DFT results

r²SCAN ΔSCF on r²SCAN+rVV10 geometries run on Si0.5Ge0.5(100) slab with one Si-bound OH and one Ge-bound H per dimer, alternating between the two sides of the row, C atom (in C11H24N3Zr; bonded to H, 2 C and Zr; one of 5 alike) of reacted ZrCp(NMe2)3 (turned into C11H24N3Zr (with H from the slab, on O)), coverage 0.82 per nm² (remark: not checked against measurements; one random arrangement of the alloy; other products may be lower) finished: core-level C 1s binding-energy shift (relative to C bonded to H, 2 C and Zr in gaseous ZrCp(NMe2)3) = -0.53 eV, initial-state part of the C 1s shift (relative to C bonded to H, 2 C and Zr in gaseous ZrCp(NMe2)3) = 0.55 eV, final-state (screening) part of the C 1s shift (relative to C bonded to H, 2 C and Zr in gaseous ZrCp(NMe2)3) = -1.08 eV
HSE06 ΔSCF on r²SCAN+rVV10 geometries run on H–Si(111) (one Si–H bond per top-layer atom), C atom (in C3H7O; bonded to H, O and 2 C) of reacted acetone (turned into C3H7O (with H from the slab, on Si)), coverage 0.87 per nm² (remark: not checked against measurements; other products may be lower) finished: core-level C 1s binding-energy shift (relative to C bonded to O and 2 C in gaseous acetone) = -2.82 eV
HSE06 ΔSCF on r²SCAN+rVV10 geometries run on clean β-Ga2O3(010) slab, C atom (bonded to H, 2 C and Hf) of intact adsorbed HfCp(NMe2)3, coverage 0.73 per nm² (remark: not checked against measurements; the surface is metastable, as it has a lower form; partly dissociated, with a bond stretched by over 18%; a bond of the surface opens) finished: core-level C 1s binding-energy shift (relative to C bonded to H, 2 C and Hf in gaseous HfCp(NMe2)3) = -0.65 eV
r²SCAN ΔSCF on r²SCAN+rVV10 geometries run on α-cristobalite SiO2(101) surface with 4.9 single silanol groups per nm², C atom (in CH3F4W; bonded to 3 H and W) of the adsorbed product of the step O-WF5* + AlMe3 → O-WMeF4* + AlMe2F (earlier: WF6 binds at O-H and loses F as HF), coverage 0.61 per nm² (remark: not checked against measurements; the product may have lower forms) finished: core-level C 1s binding-energy shift (relative to C bonded to 3 H and Al in gaseous AlMe3) = 0.41 eV, initial-state part of the C 1s shift (relative to C bonded to 3 H and Al in gaseous AlMe3) = 1.34 eV, final-state (screening) part of the C 1s shift (relative to C bonded to 3 H and Al in gaseous AlMe3) = -0.93 eV
r²SCAN ΔSCF on r²SCAN+rVV10 geometries run on bare m-HfO2(001) surface, C atom (bonded to 2 H, C and Al, and to Hf of the surface) of intact adsorbed AlEt3, coverage 0.95 per nm² (remark: not checked against measurements; the surface is metastable, as it has a lower form; at best metastable, as a reacted form is lower) finished: core-level C 1s binding-energy shift (relative to C bonded to 2 H, C and Al in gaseous AlEt3) = -0.02 eV, initial-state part of the C 1s shift (relative to C bonded to 2 H, C and Al in gaseous AlEt3) = 1.41 eV, final-state (screening) part of the C 1s shift (relative to C bonded to 2 H, C and Al in gaseous AlEt3) = -1.43 eV
PBEsol ΔSCF on HSE06 geometries run on 4H-SiC(11-20)/SiO2 interface structure, C atom (bonded to 3 Si at 1.77 to 1.79 Å; 2.1 Å from the defect's centre; 2.0 Å into the 4H-SiC from the interface) at a Si vacancy (charge -2; spin moment 2 μB; 3.8 Å into the 4H-SiC from the interface) in a stack (remark: atoms' shifts narrowly missed their lab check; one small model of the interface; the mean of any spin-split line) finished: core-level C 1s binding-energy shift (relative to the mean line inside the 4H-SiC without the defect) = -2.39 eV
HSE06 ΔSCF on r²SCAN+rVV10 geometries run on amorphous Al2O3 bearing 7.2 OH groups per square nanometer, C atom (bonded to H, O and 2 C; one of 4 alike) of intact adsorbed Ti(OiPr)4, coverage 0.45 per nm² (remark: not checked against measurements; one small patch, and a learned potential made the glass; the surface is metastable, as it has a lower form; a bond of the surface opens) finished: core-level C 1s binding-energy shift (relative to C bonded to H, O and 2 C in gaseous Ti(OiPr)4) = -0.07 eV
r²SCAN ΔSCF on r²SCAN+rVV10 geometries run on wurtzite ZnO(10-10) face after fluorination to 11.9 F atoms per nm², C atom (in C2H6In; bonded to 3 H and In; C-In 2.13 Å) of reacted InMe3 (split into C2H6In (on F and O) and CH3 (on Zn)), coverage 0.75 per nm² (remark: not checked against measurements; the surface is metastable, as it has a lower form; other products may be lower) finished: core-level C 1s binding-energy shift (relative to C bonded to 3 H and In in gaseous InMe3) = 0.56 eV, initial-state part of the C 1s shift (relative to C bonded to 3 H and In in gaseous InMe3) = 1.61 eV, final-state (screening) part of the C 1s shift (relative to C bonded to 3 H and In in gaseous InMe3) = -1.05 eV